Computed values

With r2SCAN, we obtain for ScNiAuZn (space group F-43m) an interband ε2 at 3 eV of 8.2 and an interband ε2 at 5 eV of 5.0.
Calculations on YbP (ytterbium phosphide) (space group Fm-3m, #225) with r2SCAN yield an interband ε2 at 3 eV of 4.9 and an interband ε2 at 5 eV of 6.3.
Calculations on LaYB₁₂ (space group P4/mmm, #123) with r2SCAN yield an interband ε2 at 3 eV of 6.1 and an interband ε2 at 5 eV of 9.4.
With r2SCAN, we obtain for HfCo₄Al₈ (space group I4/mmm, #139) an interband ε2 at 0.5 eV of 115, an interband ε2 at 0.75 eV of 64, an interband ε2 at 1 eV of 36, an interband ε2 at 1.25 eV of 23, an interband ε2 at 1.5 eV of 17 and an interband ε2 at 2 eV of 12.
With r2SCAN, we obtain for Ca₄PdAu (space group P4/mmm, #123) an interband ε2 at 0.5 eV of 39, an interband ε2 at 0.75 eV of 31, an interband ε2 at 1 eV of 24, an interband ε2 at 1.25 eV of 29, an interband ε2 at 1.5 eV of 27 and an interband ε2 at 2 eV of 12.
Calculations on La₈RhAg₂ (space group C2/m, #12) with r2SCAN yield an interband ε2 at 0.5 eV of 88, an interband ε2 at 0.75 eV of 64, an interband ε2 at 1 eV of 49, an interband ε2 at 1.25 eV of 41, an interband ε2 at 1.5 eV of 35 and an interband ε2 at 2 eV of 20.
Calculations on Y₆WTe₂ (space group P-62m, #189) with r2SCAN+rVV10 yield an interband ε2 at 3 eV of 9.3 and an interband ε2 at 5 eV of 8.3.
With r2SCAN, we obtain for WMn5 (space group F-43m) an interband ε2 at 0.5 eV of 79, an interband ε2 at 0.75 eV of 51, an interband ε2 at 1 eV of 55, an interband ε2 at 1.25 eV of 49, an interband ε2 at 1.5 eV of 44 and an interband ε2 at 2 eV of 36.
With r2SCAN+rVV10, we obtain for Ag₂CuSiTe₄ (space group I-4, #82) an interband ε2 at 3 eV of 5.7 and an interband ε2 at 5 eV of 8.6.
Calculations on MgPtZn₂ (space group Pnma, #62) with r2SCAN yield an interband ε2 at 3 eV of 10 and an interband ε2 at 5 eV of 5.2.
With r2SCAN+rVV10, we obtain for SrHf₄S₈ (space group C2/m, #12) an interband ε2 at 0.5 eV of 1.8, an interband ε2 at 0.75 eV of 0.62, an interband ε2 at 1 eV of 0.38, an interband ε2 at 1.25 eV of 0.25, an interband ε2 at 1.5 eV of 0.11 and an interband ε2 at 2 eV of 0.10.
Calculations on Sr₂Ni₃PtSn₄ (space group P-4m2, #115) with r2SCAN yield an interband ε2 at 3 eV of 7.4 and an interband ε2 at 5 eV of 6.9.
With r2SCAN, we obtain for Y₂Pd₈As (space group P4/mmm, #123) an interband ε2 at 0.5 eV of 20, an interband ε2 at 0.75 eV of 25, an interband ε2 at 1 eV of 16, an interband ε2 at 1.25 eV of 23, an interband ε2 at 1.5 eV of 28 and an interband ε2 at 2 eV of 25.
With r2SCAN+rVV10, we obtain for VS₂ (vanadium disulfide) (space group R-3m, #166) an interband ε2 at 0.5 eV of 31, an interband ε2 at 0.75 eV of 24, an interband ε2 at 1 eV of 28, an interband ε2 at 1.25 eV of 20, an interband ε2 at 1.5 eV of 10 and an interband ε2 at 2 eV of 14.
With r2SCAN, we obtain for BaMg₂AgSi (space group I4mm, #107) an interband ε2 at 0.5 eV of 8.5, an interband ε2 at 0.75 eV of 19, an interband ε2 at 1 eV of 10, an interband ε2 at 1.25 eV of 12, an interband ε2 at 1.5 eV of 15 and an interband ε2 at 2 eV of 22.
Calculations on ScSbSe (space group P4/nmm) with r2SCAN yield an interband ε2 at 0.5 eV of 11, an interband ε2 at 0.75 eV of 6.4, an interband ε2 at 1 eV of 6.7, an interband ε2 at 1.25 eV of 8.0, an interband ε2 at 1.5 eV of 9.8 and an interband ε2 at 2 eV of 11.
Calculations on Sr₂Au₆ZnSi (space group R-3m, #166) with r2SCAN yield an interband ε2 at 3 eV of 7.6 and an interband ε2 at 5 eV of 4.3.
With r2SCAN, we obtain for TiPd₉In₂ (space group P4/mmm, #123) an interband ε2 at 0.5 eV of 63, an interband ε2 at 0.75 eV of 52, an interband ε2 at 1 eV of 30, an interband ε2 at 1.25 eV of 39, an interband ε2 at 1.5 eV of 40 and an interband ε2 at 2 eV of 38.
Calculations on SrCa3Ag4 (space group Pmm2) with r2SCAN yield an interband ε2 at 3 eV of 3.0 and an interband ε2 at 5 eV of 2.5.
With r2SCAN, we obtain for Zr₃NiCuAuAl₃ (space group P-6, #174) an interband ε2 at 0.5 eV of 42, an interband ε2 at 0.75 eV of 53, an interband ε2 at 1 eV of 48, an interband ε2 at 1.25 eV of 33, an interband ε2 at 1.5 eV of 25 and an interband ε2 at 2 eV of 21.
Calculations on MgIn₃Ga (space group P-1, #2) with r2SCAN yield an interband ε2 at 3 eV of 6.9 and an interband ε2 at 5 eV of 1.3.
Calculations on BaCaCu₁₀ (space group Pmmm, #47) with r2SCAN yield an interband ε2 at 3 eV of 7.6 and an interband ε2 at 5 eV of 5.1.
With r2SCAN, we obtain for Ta6NbRu5 (space group Immm) an interband ε2 at 3 eV of 25 and an interband ε2 at 5 eV of 15.
With r2SCAN+rVV10, we obtain for Y₆GeTe₅ (space group C2/m, #12) an interband ε2 at 3 eV of 5.5 and an interband ε2 at 5 eV of 8.8.